Computed values

## Ba(SCN)2 in C2/c, mobile electrons
r2SCAN with spin–orbit coupling results
Seebeck coefficient at 900 K (doping 1e+18 per cm³): -793 μV/K
Seebeck coefficient at 900 K (doping 1e+19 per cm³): -595 μV/K
Seebeck coefficient at 900 K (doping 1e+20 per cm³): -396 μV/K
Seebeck coefficient at 900 K (doping 1e+21 per cm³): -197 μV/K

## ZnSnAsP in Cc, mobile electrons
r2SCAN with spin–orbit coupling results
remark: The undoped crystal's own electrons and holes change the coefficient by 10 μV/K or more up to 10¹⁸ per cm³ at 900 K, and the second set's often at heavier doping and lower temperature too. Those values hang on the gap, and on giving electrons and holes the same relaxation time. r2SCAN usually makes a gap too narrow. HSE06 gives these bands a gap of 1.14 eV
Seebeck coefficient at 900 K (doping 1e+18 per cm³): -369 μV/K
Seebeck coefficient at 900 K (doping 1e+19 per cm³): -237 μV/K
Seebeck coefficient at 900 K (doping 1e+20 per cm³): -187 μV/K

## TeSe2 in R-3m, positive charge carriers (holes)
r2SCAN with spin–orbit coupling results
remark: The undoped crystal's own electrons and holes change the coefficient by 10 μV/K or more up to 10¹⁹ per cm³ at 300 K, up to 10²⁰ at 600 K and up to 10²⁰ at 900 K, and the second set's often at heavier doping and lower temperature too. Those values, of which some even have their sign reversed, hang on the gap, and on giving electrons and holes the same relaxation time. r2SCAN usually makes a gap too narrow. HSE06 gives these bands a gap of 0.21 eV
Seebeck coefficient at 900 K (doping 1e+18 per cm³): -14 μV/K
Seebeck coefficient at 900 K (doping 1e+19 per cm³): 25 μV/K
Seebeck coefficient at 900 K (doping 1e+20 per cm³): 253 μV/K
Seebeck coefficient at 900 K (doping 1e+21 per cm³): 175 μV/K

## Te in R-3, positive charge carriers (holes)
r2SCAN with spin–orbit coupling results
remark: The undoped crystal's own electrons and holes change the coefficient by 10 μV/K or more up to 10¹⁸ per cm³ at 600 K and up to 10²⁰ at 900 K, and the second set's often at heavier doping and lower temperature too. Those values hang on the gap, and on giving electrons and holes the same relaxation time. r2SCAN usually makes a gap too narrow. HSE06 gives these bands a gap of 0.77 eV
Seebeck coefficient at 900 K (doping 1e+18 per cm³): 60 μV/K
Seebeck coefficient at 900 K (doping 1e+19 per cm³): 217 μV/K
Seebeck coefficient at 900 K (doping 1e+20 per cm³): 324 μV/K
Seebeck coefficient at 900 K (doping 1e+21 per cm³): 146 μV/K

## BiScTeO6 in P-31c, positive charge carriers (holes)
HSE06 with spin–orbit coupling results
Seebeck coefficient at 900 K (doping 1e+18 per cm³): 623 μV/K
Seebeck coefficient at 900 K (doping 1e+19 per cm³): 427 μV/K
Seebeck coefficient at 900 K (doping 1e+20 per cm³): 247 μV/K
Seebeck coefficient at 900 K (doping 1e+21 per cm³): 113 μV/K

## ScInS2 in R-3m, positive charge carriers (holes)
HSE06 with spin–orbit coupling results
Seebeck coefficient at 900 K (doping 1e+18 per cm³): 409 μV/K
Seebeck coefficient at 900 K (doping 1e+19 per cm³): 318 μV/K
Seebeck coefficient at 900 K (doping 1e+20 per cm³): 142 μV/K

## Al2SiTe in I-42d, electrons
r2SCAN with spin–orbit coupling results
Seebeck coefficient at 900 K (doping 1e+18 per cm³): -634 μV/K
Seebeck coefficient at 900 K (doping 1e+19 per cm³): -444 μV/K
Seebeck coefficient at 900 K (doping 1e+20 per cm³): -252 μV/K
Seebeck coefficient at 900 K (doping 1e+21 per cm³): -101 μV/K

## orthorhombic CuS, mobile electrons
r2SCAN with spin–orbit coupling results
remark: The undoped crystal's own electrons and holes change the coefficient by 10 μV/K or more up to 10²¹ per cm³ at 300 K, up to 10²¹ at 600 K and up to 10²¹ at 900 K, and the second set's often at heavier doping and lower temperature too. Those values, of which some even have their sign reversed, hang on the overlap, and on giving electrons and holes the same relaxation time. r2SCAN can close a real gap. HSE06 gives these bands no gap
Seebeck coefficient at 900 K (doping 1e+18 per cm³): 24 μV/K
Seebeck coefficient at 900 K (doping 1e+19 per cm³): 24 μV/K
Seebeck coefficient at 900 K (doping 1e+20 per cm³): 24 μV/K
Seebeck coefficient at 900 K (doping 1e+21 per cm³): 27 μV/K

## Na3BiO(OH)4·2H2O in P-1, mobile electrons
r2SCAN with spin–orbit coupling results
Seebeck coefficient at 900 K (doping 1e+18 per cm³): -715 μV/K
Seebeck coefficient at 900 K (doping 1e+19 per cm³): -516 μV/K
Seebeck coefficient at 900 K (doping 1e+20 per cm³): -318 μV/K
Seebeck coefficient at 900 K (doping 1e+21 per cm³): -114 μV/K

## Mg3Zr2TiN6 in C2/m, mobile electrons
HSE06 with spin–orbit coupling results
Seebeck coefficient at 900 K (doping 1e+18 per cm³): -650 μV/K
Seebeck coefficient at 900 K (doping 1e+19 per cm³): -452 μV/K
Seebeck coefficient at 900 K (doping 1e+20 per cm³): -259 μV/K
Seebeck coefficient at 900 K (doping 1e+21 per cm³): -95 μV/K

## Ba4Nb2O9 in P-3m1, mobile electrons
r2SCAN with spin–orbit coupling results
Seebeck coefficient at 900 K (doping 1e+18 per cm³): -770 μV/K
Seebeck coefficient at 900 K (doping 1e+19 per cm³): -571 μV/K
Seebeck coefficient at 900 K (doping 1e+20 per cm³): -373 μV/K
Seebeck coefficient at 900 K (doping 1e+21 per cm³): -176 μV/K

## C in R-3m, positive charge carriers (holes)
r2SCAN with spin–orbit coupling results
remark: The undoped crystal's own electrons and holes change the coefficient by 10 μV/K or more up to 10²⁰ per cm³ at 300 K, up to 10²⁰ at 600 K and up to 10²⁰ at 900 K, and the second set's often at heavier doping and lower temperature too. Those values, of which some even have their sign reversed, hang on the overlap, and on giving electrons and holes the same relaxation time. r2SCAN can close a real gap. HSE06 gives these bands no gap
Seebeck coefficient at 900 K (doping 1e+18 per cm³): -2 μV/K
Seebeck coefficient at 900 K (doping 1e+19 per cm³): 2 μV/K
Seebeck coefficient at 900 K (doping 1e+20 per cm³): 39 μV/K
Seebeck coefficient at 900 K (doping 1e+21 per cm³): 48 μV/K

## Sr3In2P4 in Pnnm, mobile electrons
HSE06 with spin–orbit coupling results
Seebeck coefficient at 900 K (doping 1e+18 per cm³): -548 μV/K
Seebeck coefficient at 900 K (doping 1e+19 per cm³): -357 μV/K
Seebeck coefficient at 900 K (doping 1e+20 per cm³): -196 μV/K

## Sb4O5Br2 in P2_1/c, positive charge carriers (holes)
r2SCAN with spin–orbit coupling results
Seebeck coefficient at 900 K (doping 1e+18 per cm³): 703 μV/K
Seebeck coefficient at 900 K (doping 1e+19 per cm³): 505 μV/K
Seebeck coefficient at 900 K (doping 1e+20 per cm³): 313 μV/K
Seebeck coefficient at 900 K (doping 1e+21 per cm³): 144 μV/K

## Li3NbO4 in Pmn21, holes
HSE06 with spin–orbit coupling results
remark: The holes are so heavy that they may hop rather than move in bands, which the calculation assumes
Seebeck coefficient at 900 K (doping 1e+18 per cm³): 931 μV/K
Seebeck coefficient at 900 K (doping 1e+19 per cm³): 733 μV/K
Seebeck coefficient at 900 K (doping 1e+20 per cm³): 535 μV/K
Seebeck coefficient at 900 K (doping 1e+21 per cm³): 337 μV/K

## CuInZrSe3 in Cmcm, mobile electrons
HSE06 with spin–orbit coupling results
Seebeck coefficient at 900 K (doping 1e+18 per cm³): -152 μV/K
Seebeck coefficient at 900 K (doping 1e+19 per cm³): -475 μV/K
Seebeck coefficient at 900 K (doping 1e+20 per cm³): -307 μV/K
Seebeck coefficient at 900 K (doping 1e+21 per cm³): -117 μV/K